Computed values

Fe4Pt4Ni (I4/mmm) by HSE12s -> near-Fermi-level density of states (DOS, window half-width ≈ 0.2 eV) 0.389 states/eV per atom, spin polarization P close to the Fermi level -57.06 %, largest atomic spin magnetic moment 3.610 μB
Mn$_3$Fe$_2$Ni (P3m1) by WC -> near-Fermi-level density of states (DOS, window half-width ≈ 0.2 eV) 1.576 states/eV per atom, spin polarization P close to the Fermi level -4.13 %, largest atomic spin magnetic moment 2.898 μB
Zr4B2SbS (P-6m2) by PBEsol -> near-Fermi-level density of states (DOS, window half-width ≈ 0.2 eV) 0.362 states/eV per atom, G$_H$ 94.97 GPa, VRH-averaged elastic modulus E 232.5 GPa, elastic tensor component C$_{11}$ 245.7 GPa, elastic tensor component C$_{12}$ 75.65 GPa, elastic tensor component C$_{13}$ 90.01 GPa
La$_2$Fe$_2$CoPtB$_4$ (C222), +1.5% axial strain along [001] at fixed cross-section by HSE06 -> near-Fermi-level density of states (DOS, window half-width ≈ 0.2 eV) 0.273 states/eV per atom, energy relative to the unstrained structure 3.412 meV atom⁻¹, stress along the uniaxial loading direction (positive for tension) 5.065 GPa
WMoRuCu (Pmm2) by WC -> near-Fermi-level density of states (DOS, window half-width ≈ 0.2 eV) 0.754 states/eV per atom, ⟨v$_F$⟩ 3.925 10⁵ m/s
TiPtRu$_2$ (P2$_1$/m) by LDA -> near-Fermi-level density of states (DOS, window half-width ≈ 0.2 eV) 0.991 states/eV per atom
LiAu$_4$ (Immm) by r2SCAN -> near-Fermi-level density of states (DOS, window half-width ≈ 0.2 eV) 0.271 states/eV per atom
In$_3$GaN$_3$Sb (P3m1), uniaxial strain ε = +1% along [0001] by rev-vdW-DF2 -> near-Fermi-level density of states (DOS, window half-width ≈ 0.2 eV) 0.226 states/eV per atom, energy relative to the unstrained structure 0.217 meV atom⁻¹, stress along the uniaxial loading direction (positive for tension) 0.518 GPa
AgInSn (C2/m), +2% uniaxial strain along [001] by r2SCAN+SOC -> near-Fermi-level density of states (DOS, window half-width ≈ 0.2 eV) 0.439 states/eV per atom
Sc2Rh4ZnGe (R-3m) by MS-B86bl -> near-Fermi-level density of states (DOS, window half-width ≈ 0.2 eV) 0.132 states/eV per atom
TiNbMo$_5$ (Fmm2), uniaxial strain ε = -1% along [010] by PBEsol -> near-Fermi-level density of states (DOS, window half-width ≈ 0.2 eV) 0.829 states/eV per atom, energy relative to the unstrained structure 1.291 meV atom⁻¹, stress along the uniaxial loading direction (positive for tension) -2.560 GPa
Hf$_4$Mo$_3$ (R$\bar{3}$m) by r2SCAN+SOC -> near-Fermi-level density of states (DOS, window half-width ≈ 0.2 eV) 1.153 states/eV per atom
MgVF$_6$ (Fm$\bar{3}$m) by r2SCAN (remark: doubtful: the run may have ended in a false, metastable or unconverged electronic or spin state) -> near-Fermi-level density of states (DOS, window half-width ≈ 0.2 eV) 0.900 states/eV per atom, spin polarization P close to the Fermi level 100 %
Cd$_2$GeSiAs$_4$ (I$\bar{4}$2m) by MS0 -> near-Fermi-level density of states (DOS, window half-width ≈ 0.2 eV) 0.126 states/eV per atom
Zr$_2$MoGe$_2$ (P4/mbm), +3% (100) biaxial strain, out-of-plane dimension fixed by WC (remark: doubtful: the k-mesh, or the interpolation on it, may be too coarse) -> near-Fermi-level density of states (DOS, window half-width ≈ 0.2 eV) 0.350 states/eV per atom
Pt$_2$In (I4/mmm), P = 15 GPa by sX-LDA -> near-Fermi-level density of states (DOS, window half-width ≈ 0.2 eV) 0.284 states/eV per atom, ⟨v$_F$⟩ 10.14 10⁵ m/s
Y$_3$Ru$_2$In (P4/mmm), uniaxial strain ε = -1% along [100] by HSEsol -> near-Fermi-level density of states (DOS, window half-width ≈ 0.2 eV) 0.409 states/eV per atom, energy relative to the unstrained structure 1.046 meV atom⁻¹, stress along the uniaxial loading direction (positive for tension) -1.434 GPa
Sc6SnGeN (F-43m) by HSE06 -> near-Fermi-level density of states (DOS, window half-width ≈ 0.2 eV) 0.658 states/eV per atom
PbCdSe$_2$ (P4/mmm), lattice parameters set to PbHgSe$_2$ values by r2SCAN -> near-Fermi-level density of states (DOS, window half-width ≈ 0.2 eV) 0.330 states/eV per atom
Ir$_5$GaAl$_4$ (P4/mmm), strained +3% in shear between [110] and [001] by HSE06 -> near-Fermi-level density of states (DOS, window half-width ≈ 0.2 eV) 0.171 states/eV per atom, energy relative to the unstrained structure 5.029 meV atom⁻¹, shearing stress 3.994 GPa
Cu$_3$AgGa$_5$ (I$\bar{4}$m2) by vdW-DF2 (remark: doubtful) -> near-Fermi-level density of states (DOS, window half-width ≈ 0.2 eV) 0.322 states/eV per atom
ReCoIn (I4mm), on the lattice of MnCoIn by PBEsol+SOC -> near-Fermi-level density of states (DOS, window half-width ≈ 0.2 eV) 1.159 states/eV per atom
PtV2Ge4 (R-3m) by LDA -> near-Fermi-level density of states (DOS, window half-width ≈ 0.2 eV) 0.906 states/eV per atom, largest atomic spin magnetic moment 0.000 μB
MgTaAu6 (P4/mmm) by HSE06 -> near-Fermi-level density of states (DOS, window half-width ≈ 0.2 eV) 0.415 states/eV per atom, G$_H$ 30.23 GPa, VRH-averaged elastic modulus E 84.60 GPa, elastic tensor component C$_{11}$ 161.8 GPa, elastic tensor component C$_{12}$ 135.8 GPa, elastic tensor component C$_{13}$ 125.5 GPa